Calculated properties

Q: What does DFT (r2SCAN) give for ZrMn11B (space group P1)?
A: The maximum local spin magnetic moment μ$_{spin}$ within a sphere is 3.56 Bohr magnetons.

Task: estimate the DFT (r2SCAN) result for monoclinic Zr$_2$MnSi$_2$ (space group C2/m, #12).
Answer: maximum local spin magnetic moment μ$_{spin}$ within a sphere 2.89 Bohr magnetons

Task: estimate the r2SCAN+U result for monoclinic CaCuP$_2$O$_7$ (space group P2$_1$/c, #14).
Answer: maximum local spin magnetic moment μ$_{spin}$ within a sphere 0.75 Bohr magnetons, average spin splitting within 1 eV below the valence band maximum 0.012 eV and splitting between spin-up and spin-down bands averaged over the bottom 1 eV of empty states 0.001 eV

Task: estimate the DFT (r2SCAN) result for tetragonal YFe$_2$B$_2$C (space group I4/mmm, #139).
Answer: maximum local spin magnetic moment μ$_{spin}$ within a sphere 2.37 Bohr magnetons